tetragonal BaPdIn2Ge in I4mm was studied in r2SCAN (remark: metallic, and in good metals electrons carry most of the heat), where its K/μ equals 2.13, its longitudinal sound velocity equals 3.72 km/s, its speed of sound (transverse waves) equals 2.00 km/s, its average speed of sound equals 2.23 km/s, its ΘD equals 227 K and its theoretical minimum κL equals 0.50 W/(m·K). Within r2SCAN, rhombohedral Ni4P3S5 in R3 (remark: metallic, and in good metals electrons carry most of the heat) is found to have a K/μ of 1.58, a longitudinal sound velocity of 6.52 km/s, a speed of sound (transverse waves) of 3.82 km/s, an average speed of sound of 4.23 km/s, a ΘD of 517 K and a theoretical minimum κL of 1.3 W/(m·K). Within r2SCAN, orthorhombic PdSeO3 (palladium(II) selenite) in Pnma is found to have a K/μ of 1.09, a longitudinal sound velocity of 3.69 km/s, a speed of sound (transverse waves) of 2.37 km/s, an average speed of sound of 2.61 km/s, a ΘD of 323 K and a theoretical minimum κL of 0.81 W/(m·K). C6H4Br2 in P21/c was studied in r2SCAN+rVV10, where its K/μ equals 2.11, its longitudinal sound velocity equals 2.71 km/s, its speed of sound (transverse waves) equals 1.46 km/s, its average speed of sound equals 1.63 km/s, its ΘD equals 205 K and its theoretical minimum κL equals 0.56 W/(m·K).